Calculated properties

Calculations on PrTaO4 (I41/amd) with r2SCAN meta-GGA yield a formation energy of -3.37 eV per atom. With r2SCAN meta-GGA, we obtain for the (100) facet of Ca₂GaSnN (P2₁/m, #11) a work function of 1.80 eV. With r2SCAN meta-GGA, we obtain for SmTiPt₆ (P4/mmm, #123) a shear modulus of 84 GPa and a Young's modulus of 222 GPa. Calculations on a neutral Se vacancy defect in HfGeSe₃ (Pnma, #62) with r2SCAN+rVV10 yield a change of the net moment by a vacancy of 0.00 μB. With r2SCAN+rVV10, we obtain for Ca₄Te₃S (P4/mmm, #123) a bulk modulus of 45 GPa. Calculations on YCu₂Si₂ (I4/mmm, #139) with r2SCAN meta-GGA yield a calculated band gap of 0.00 eV. Calculations on OsAl₁₅Bi₈As₈ (C2, #5) with r2SCAN+rVV10 yield a density of 5.56 g/cm³, an energy above competing phases of 224 meV/atom, a cohesive energy of 3.57 eV/atom and a states at Fermi level of 0.08 per eV per atom. Calculations on In₃AlO₆ (R-3, #148) (temperature: 300, carriers: electrons, doping: 19) with r2SCAN meta-GGA yield a mobility of electrons at 300 K by AMSET along the second-best axis of 340 cm²/(V s), a share of polar phonons in the pure crystal's scattering of electrons at 300 K of 97 %, a rate at which polar phonons scatter electrons in the pure crystal at 300 K of 19.7 per ps, a mobility with 10¹⁹ electrons per cm³ at 300 K by AMSET of 181 cm²/(V s), a conductivity with 10¹⁹ electrons per cm³ at 300 K by AMSET of 290 S/cm and a peak power factor with electrons at 300 K by AMSET along the best axis of 3.8 μW/(cm K²). Calculations on the (001) facet of melilite-type Na₂ZnV₂O₇ with r2SCAN meta-GGA yield a surface energy of 0.29 J/m². Calculations on Ta₅B₆ (Cmmm, #65) with r2SCAN meta-GGA yield a density of 13.76 g/cm³, an energy above competing phases of -1 meV/atom, a cohesive energy of 7.84 eV/atom and a states at Fermi level of 0.23 per eV per atom. With HSE06, as a correction to r2SCAN+rVV10, we obtain for the (11-20) facet of cadmium sulphide (P6₃mc, #186) an ionisation energy by HSE06 of 6.69 eV and an electron affinity by HSE06 at the most stable face of 4.53 eV. When CdS (phase not stated) is measured, the ionisation energy is 7.26 eV (photothreshold). When CdS (wurtzite, P63mc) is measured, the electron affinity is 4.73 eV. With r2SCAN meta-GGA, we obtain for the (10-14) surface of LuBi(BO3)2 (R-3) an ionization energy of 6.22 eV.